First-principles data

The reaction Si-H* + Hf(MeCp)2Me(OMe) → Si-Me* + HfH(MeCp)2(OMe) (Hf(MeCp)2Me(OMe) = methoxo(methyl)bis(methylcyclopentadienyl)hafnium) on dimerized Si(100)-(2×1) surface saturated with one H atom per dimer atom (1.18 nm² cell, gas at 10 Pa) was studied in transition-state theory on ωB97M-V//r2SCAN+rVV10 (remark: r2SCAN+rVV10 missed its lab check on sticking probabilities; with estimated vibrations), where its log10(k/s⁻¹) from the adsorbed state at 250 °C equals -2.2.
The reaction Mo(MeCp)(CO)2(NO) → O* + C8H7MoNO2* (Mo(MeCp)(CO)2(NO) = dicarbonyl(methylcyclopentadienyl)(nitrosyl)molybdenum) at a full inhibitor layer of acetic acid (bound by AcOH → C2H3O2* + ½ H2; 7.4 per nm²) on bare W(110) (1.48 nm² cell, gas at 10 Pa) was studied in transition-state theory on optB88-vdW//r2SCAN+rVV10 (remark: not checked against measurements; from a constrained structure, not a true saddle; the inhibitors move aside, over an unknown barrier; with estimated vibrations), where its log10(k/s⁻¹) from the adsorbed state at 250 °C equals -30.0.
Within transition-state theory on ωB97M-V//r2SCAN+rVV10, the reaction [C2H3O2]* + TiCl4 → Cl* + [C2H3O2]TiCl3 at a full inhibitor layer of acetic acid (bound by AcOH + OH* → C2H3O2* + H2O; 3.4 per nm²) on a-SiO2 with a surface OH coverage of 4.1 per nm² (1.45 nm² cell, gas at 10 Pa) (remark: not checked against measurements; an unconfirmed saddle; one patch of a glass that a learned potential made; the slab has a lower form; with estimated vibrations) is found to have a log10(k/s⁻¹) from the adsorbed state at 250 °C of -0.1.
The reaction [CH3S]* + Hf(NMe2)4 → NMe2* + [CH3S]Hf(NMe2)3 (Hf(NMe2)4 = tetrakis(dimethylamido)hafnium) at a full inhibitor layer of methanethiol (bound by MeSH + OH* → CH3S* + H2O; 3.3 per nm²), less one molecule per cell, on amorphous HfO2 with 6.7 OH per nm² (1.19 nm² cell, gas at 10 Pa) was studied in transition-state theory on ωB97M-V//r2SCAN+rVV10 (remark: not checked against measurements; from a constrained structure, not a true saddle; one patch of a glass that a learned potential made; the products lie above the transition state; with estimated vibrations), where its log10(k/s⁻¹) from the adsorbed state at 250 °C equals 7.4.
Within transition-state theory on optB88-vdW//r2SCAN+rVV10, the reaction CoCp2 → Co(C5H5)* + C5H5* (CoCp2 = bis(cyclopentadienyl)cobalt) at a full inhibitor layer of acetylacetone (enol) (bound by Hacac → C5H7O2* + ½ H2; 2.7 per nm²), less one molecule per cell, on clean (111) facet of Cu (1.48 nm² cell, gas at 10 Pa) (remark: not checked against measurements; an unconfirmed saddle; the inhibitors move aside, over an unknown barrier; with estimated vibrations) is found to have a log10(k/s⁻¹) from the adsorbed state at 250 °C of -4.5.
The reaction N-H* + Hf(MeCp)2Me(OMe) → N-Hf(MeCp)2(OMe)* + CH4 (Hf(MeCp)2Me(OMe) = methoxo(methyl)bis(methylcyclopentadienyl)hafnium) at a full inhibitor layer of acetic acid (bound by AcOH + NH2* → C2H3O2* + NH3; 4.3 per nm²) on a-Si3N4 slab terminated by NH2 (4.3 nm⁻²) and NH (4.3 nm⁻²) (1.16 nm² cell, gas at 10 Pa) was studied in transition-state theory on ωB97M-V//r2SCAN+rVV10 (remark: not checked against measurements; a spectator ligand has slipped on or left its metal; its edge-sharing tetrahedra may be unusually reactive; one patch of a glass that a learned potential made; the slab has a lower form; with estimated vibrations), where its log10(k/s⁻¹) from the adsorbed state at 250 °C equals -15.6.
Within transition-state theory on HSE06-D3(BJ)//r2SCAN+rVV10, the reaction Ge2H6 → GeH2(GeH3)* + H* on dimerized Ge(100)-(2×1) surface saturated with one H atom per dimer atom (1.28 nm² cell, gas at 10 Pa) (remark: r2SCAN+rVV10 missed its lab check on sticking probabilities; with estimated vibrations) is found to have a log10(k/s⁻¹) from the adsorbed state at 250 °C of -6.0.
The reaction Mo(PhEt)2 → Mo(PhEt)* + PhEt* (Mo(PhEt)2 = bis(ethylbenzene)molybdenum) at a full inhibitor layer of acetylacetone (enol) (bound by Hacac → C5H7O2* + ½ H2; 3.4 per nm²), less one molecule per cell, on TiN(100) (clean surface) (1.78 nm² cell, gas at 10 Pa) was studied in transition-state theory on rev-vdW-DF2//r2SCAN+rVV10 (remark: not checked against measurements; from a constrained structure, not a true saddle; its electronic state is in doubt; with estimated vibrations), where its log10(k/s⁻¹) from the adsorbed state at 250 °C equals -41.2.
The reaction O-H* + Mo(PhEt)2 → O-Mo(PhEt)(PhEt·H)* (Mo(PhEt)2 = bis(ethylbenzene)molybdenum) at a full inhibitor layer of butylphosphonic acid (bound by BuPO3H2 + OH* → PC4H10O3* + H2O; 5.4 per nm²), less one molecule per cell, on a-Al2O3 with a surface OH coverage of 7.2 per nm² (1.11 nm² cell, gas at 10 Pa) was studied in transition-state theory on optB88-vdW//r2SCAN+rVV10 (remark: not checked against measurements; crowded by its periodic images; from a constrained structure, not a true saddle; one patch of a glass that a learned potential made; the reference layer relaxed to a lower form; the slab has a lower form; with estimated vibrations), where its log10(k/s⁻¹) from the adsorbed state at 250 °C equals -71.8.
The reaction HfCp(NMe2)3 → C11H22HfN3* + H* (by C-H scission; HfCp(NMe2)3 = (cyclopentadienyl)tris(dimethylamido)hafnium) at a full inhibitor layer of N,N-dimethylaniline (bound by PhNMe2 → C8H10N* + ½ H2; 1.9 per nm²), less one molecule per cell, on bare Ru(0001) (1.57 nm² cell, gas at 10 Pa) was studied in transition-state theory on rev-vdW-DF2//r2SCAN+rVV10 (remark: not checked against measurements; with estimated vibrations), where its log10(k/s⁻¹) from the adsorbed state at 250 °C equals 9.7, its log10 of the reverse rate constant in s⁻¹ at 250 °C equals 5.7 and its log10 of the reactive sticking coefficient at 250 °C equals -0.2.
The reaction Si(OH)(OtBu)3 → Si(OtBu)3* + OH* (Si(OH)(OtBu)3 = tris(tert-butoxy)(hydroxy)silane) on bare Mo(110) (1.12 nm² cell, gas at 10 Pa) was studied in transition-state theory on rev-vdW-DF2//r2SCAN+rVV10 (remark: this method missed its lab check on sticking probabilities; crowded by its periodic images; the adsorbed molecule has a nearly broken bond), where its log10(k/s⁻¹) from the adsorbed state at 250 °C equals 12.9.
Within transition-state theory on optB88-vdW//r2SCAN+rVV10, the reaction Hf(NMe2)4 → Hf(NMe2)3* + NMe2* (Hf(NMe2)4 = tetrakis(dimethylamido)hafnium) at a full inhibitor layer of butylphosphonic acid (bound by BuPO3H2 + OH* → PC4H10O3* + H2O; 5.6 per nm²) on native copper oxide modeled as Cu2O(100) with 5.6 bridging OH nm⁻² (1.43 nm² cell, gas at 10 Pa) (remark: not checked against measurements; a surface atom is drawn up, over an unknown barrier; an inhibitor lifts off the surface, over an unknown barrier; from a constrained structure, not a true saddle; includes a rearrangement of the surface; its electronic state is in doubt; with estimated vibrations) is found to have a log10(k/s⁻¹) from the adsorbed state at 250 °C of -48.0.
The reaction HfCl4 → HfCl3* + Cl* at a full inhibitor layer of acetylacetone (enol) (bound by Hacac → C5H7O2* + ½ H2; 2.7 per nm²), less one molecule per cell, on bare Co(0001) (1.47 nm² cell, gas at 10 Pa) was studied in transition-state theory on rev-vdW-DF2//r2SCAN+rVV10 (remark: not checked against measurements; from a constrained structure, not a true saddle; with estimated vibrations), where its log10(k/s⁻¹) from the adsorbed state at 250 °C equals 8.4.
The reaction Ru(acac)2(CO)2 → Ru(acac)2(CO)* + CO (Ru(acac)2(CO)2 = bis(acetylacetonato)dicarbonylruthenium) on amorphous MoO3 with 4.1 OH per nm² (a model of molybdenum's native oxide) (1.46 nm² cell, gas at 10 Pa) was studied in transition-state theory on HSE06-D3(BJ)//r2SCAN+rVV10 (remark: r2SCAN+rVV10 missed its lab check on sticking probabilities; an upper limit; from a constrained structure, not a true saddle; its electronic state is in doubt; one patch of a glass that a learned potential made; with estimated vibrations), where its log10(k/s⁻¹) from the adsorbed state at 250 °C equals -6.0.
Within transition-state theory on HSE06-D3(BJ)//r2SCAN+rVV10, the reaction SiMe3(NMe2) → SiMe3* + NMe2* (with further changes of bonds; SiMe3(NMe2) = (dimethylamino)trimethylsilane) on (0001)-oriented hexagonal La2O3 with a hydroxyl-terminated surface carrying 10.0 OH sites per nm² (1.20 nm² cell, gas at 10 Pa) (remark: r2SCAN+rVV10 missed its lab check on sticking probabilities; the slab has a lower form; the surface has many forms, and lower ones may exist; with estimated vibrations) is found to have a log10(k/s⁻¹) from the adsorbed state at 250 °C of 0.7.
The reaction O-H* + HfCp(NMe2)3 → O-Hf(NMe2)3* + CpH (HfCp(NMe2)3 = (cyclopentadienyl)tris(dimethylamido)hafnium) on hydroxylated ZrO2(-111) in the monoclinic phase, with 4.5 bridging OH/nm² (1.33 nm² cell, gas at 10 Pa) was studied in transition-state theory on HSE06-D3(BJ)//r2SCAN+rVV10 (remark: r2SCAN+rVV10 missed its lab check on sticking probabilities; a lower, reacted state exists; includes a rearrangement of the surface; other bonds change too; with estimated vibrations), where its log10(k/s⁻¹) from the adsorbed state at 250 °C equals 7.8.